First-principles data

At the DFT (PBEsol) level, rhombohedral Ge₉Si₅ (R3m) (ε_biax = +1.6% in the (0001) plane) shows an elastic strain energy of 6.228 meV/atom and a mean in-plane stress (negative in compression) of 2.832 GPa.
According to PET-OMat-S (machine-learned potential), defect chalcopyrite cadmium gallium selenide (ε_biax = +0.75% in the (110) plane) has an elastic strain energy of 0.638 meV/atom and a mean in-plane stress (negative in compression) of 0.501 GPa.
At the PET-OMat-S (machine-learned potential) level, rhombohedral octalithium stannate (R-3) (ε_biax = +2% in the (10-10) plane) shows an elastic strain energy of 4.203 meV/atom and a mean in-plane stress (negative in compression) of 3.605 GPa.
At the DFT (PBEsol) level, hexagonal Sc₂GaAlO₆ (P-6m2) (uniaxially strained by +2.4% along [11-20]) shows an elastic strain energy of 3.794 meV/atom and an applied uniaxial stress (σ > 0 for tension) of 4.878 GPa.
At the PET-OMat-S (machine-learned potential) level, monoclinic Mn₂SiTeO₇ (Cm) (ε_biax = -0.8% in the (001) plane) shows an elastic strain energy of 0.828 meV/atom and a mean in-plane stress (negative in compression) of -1.351 GPa.
According to SevenNet-l3i5 (machine-learned potential), orthorhombic Ru₂IrCuAl₄ (Pmmm) (ε_biax = +0.75% in the (100) plane) has an elastic strain energy of 1.221 meV/atom and a mean in-plane stress (negative in compression) of 1.924 GPa.
According to DFT (PBEsol), Mo₃AlC₂ MAX phase (ε_biax = -2.4% in the (0001) plane) (remark: doubtful) has an elastic strain energy of 16.50 meV/atom.
At the DFT (PBEsol) level, tetragonal PZT 50/50 (P4mm) (ε_biax = -3.6% in the (110) plane) shows an elastic strain energy of 26.46 meV/atom and a mean in-plane stress (negative in compression) of -9.462 GPa.
According to DFT (PBEsol), orthorhombic Al₄PSb₃ (Pmm2) (biaxially strained by +2% in the (001) plane, cell otherwise fixed) has an elastic strain energy of 8.485 meV/atom and a mean in-plane stress (negative in compression) of 2.473 GPa.
According to DFT (PBEsol), tetragonal W₂MoGe₃Si₃ (I4mm) (ε_biax = +2% in the (001) plane) has an elastic strain energy of 15.39 meV/atom and a mean in-plane stress (negative in compression) of 8.653 GPa.
According to DFT (LDA), rhombohedral GeTi₃O₈ (R3m) (biaxially strained by +3.6% in the (0001) plane, cell otherwise fixed) has an elastic strain energy of 39.22 meV/atom and a mean in-plane stress (negative in compression) of 7.197 GPa.
At the PBE+D3(BJ) level, trigonal HfSSe (P3m1) (biaxially strained by +3% in the (0001) plane, cell otherwise fixed) shows an elastic strain energy of 17.46 meV/atom and a mean in-plane stress (negative in compression) of 4.203 GPa.
At the PET-MAD-S 1.6 (machine-learned potential) level, Sr2ZrSnO6 (I4/m) (+1.5% biaxial strain in the (001) plane) shows an elastic strain energy of 5.369 meV/atom and a mean in-plane stress (negative in compression) of 4.155 GPa.
At the DFT (LDA) level, orthorhombic CuInSSe (I2₁2₁2₁) (ε_biax = -1.5% in the (001) plane) shows an elastic strain energy of 2.400 meV/atom and a mean in-plane stress (negative in compression) of -1.146 GPa.
According to DFT (PBEsol), monoclinic LaTa₃O₉ (C2/m) (+2% strain along the [010] axis, no transverse cell relaxation) has an elastic strain energy of 5.120 meV/atom and an applied uniaxial stress (σ > 0 for tension) of 6.170 GPa.
At the DFT (PBEsol) level, Ge3SiO8 (R-3) (-1.2% biaxial strain in the (0001) plane) shows an elastic strain energy of 4.941 meV/atom and a mean in-plane stress (negative in compression) of -7.601 GPa.
At the DFT (r2SCAN) level, monoclinic In₂GaAlN₄ (P2₁) ([100], [010] shear strain component = +4.5%) shows an elastic strain energy of 5.999 meV/atom and a shear component of the stress tensor of 3.273 GPa.
According to DFT (PBEsol), ReO3-type tungsten trioxide (-1.5% strain along the [110] axis, no transverse cell relaxation) has an elastic strain energy of 4.302 meV/atom and an applied uniaxial stress (σ > 0 for tension) of -6.431 GPa.
According to MACE-MPA-0 (machine-learned potential), hieratite (potassium hexafluorosilicate) (uniaxially strained by -1.5% along [111]) has an elastic strain energy of 0.262 meV/atom and an applied uniaxial stress (σ > 0 for tension) of -0.348 GPa.
According to MACE-MPA-0 (machine-learned potential), marcasite-type osmium diphosphide (uniaxially strained by +1% along [100]) has an elastic strain energy of 1.330 meV/atom and an applied uniaxial stress (σ > 0 for tension) of 2.871 GPa.
At the SevenNet-l3i5 (machine-learned potential) level, orthorhombic FeCoPdNi (Pmmm) (uniaxially strained by +1.5% along [010]) shows an elastic strain energy of 0.953 meV/atom and an applied uniaxial stress (σ > 0 for tension) of 1.665 GPa.
At the SevenNet-l3i5+D3(BJ) (machine-learned potential) level, NaLaTi2O6 (I-42m) (+2.4% biaxial strain in the (100) plane) shows an elastic strain energy of 13.19 meV/atom and a mean in-plane stress (negative in compression) of 7.329 GPa.
According to MACE-MPA-0+D3(BJ) (machine-learned potential), rhombohedral magnesium germanium nitride (R-3m) (biaxially strained by +2% in the (0001) plane, cell otherwise fixed) has an elastic strain energy of 12.48 meV/atom and a mean in-plane stress (negative in compression) of 9.901 GPa.
According to GFN1-xTB (tight binding), monoclinic Ga₂TiO₅ (C2/c) (uniaxially strained by +1.6% along [010]) has an elastic strain energy of 1.565 meV/atom and an applied uniaxial stress (σ > 0 for tension) of 3.120 GPa.